DFT results

- amorphous Al2O3 with 7.2 OH per nm², MoOF4 adsorbed on a full inhibitor layer of aniline (bound by aniline + OH* → C6H6N* + H2O; 4.5 per nm²), 1.11 nm² cell, gas at 10 Pa: transition-state theory on HSE06-D3(BJ)//r2SCAN+rVV10 (remark: not checked against measurements; one patch of a glass that a learned potential made; the slab has a lower form; with estimated vibrations) log10(equilibrium coverage) of the molecularly adsorbed species at 400 °C, as a fraction of sites and with reactions neglected -10.3
- clean (110) surface of tungsten, MoO2Cl2 adsorbed on a full inhibitor layer of aniline (bound by aniline → C6H6N* + ½ H2; 2.0 per nm²), less one molecule per cell,, 1.48 nm² cell, gas at 10 Pa: transition-state theory on optB88-vdW//r2SCAN+rVV10 (remark: not checked against measurements; with estimated vibrations) log10(equilibrium coverage) of the molecularly adsorbed species at 400 °C, as a fraction of sites and with reactions neglected 0.0
- amorphous SiO₂ with 4.1 OH/nm², tricarbonyl(1,3-cyclohexadiene)ruthenium adsorbed on a full inhibitor layer of bis(dimethylamino)dimethylsilane (bound by SiMe2(NMe2)2 + H* → SiC4H12N* + C2H7N; 2.1 per nm²), less one molecule per cell,, 1.45 nm² cell, gas at 10 Pa: transition-state theory on optB88-vdW//r2SCAN+rVV10 (remark: not checked against measurements; one patch of a glass that a learned potential made; the reference layer relaxed to a lower form; the slab has a lower form; with estimated vibrations) log10(equilibrium coverage) of the molecularly adsorbed species at 250 °C, as a fraction of sites and with reactions neglected -6.0
- amorphous Si₃N₄ surface with 4.3 NH₂ nm⁻² and 4.3 NH nm⁻², (2,4-dimethylpentadienyl)(ethylcyclopentadienyl)ruthenium adsorbed on a full inhibitor layer of butanal (bound by butanal → C4H8O*; 0.9 per nm²), 1.16 nm² cell, gas at 10 Pa: transition-state theory on rev-vdW-DF2//r2SCAN+rVV10 (remark: not checked against measurements; crowded by its periodic images; one patch of a glass that a learned potential made; the slab has a lower form; with estimated vibrations) log10(equilibrium coverage) of the molecularly adsorbed species at 250 °C, as a fraction of sites and with reactions neglected -6.9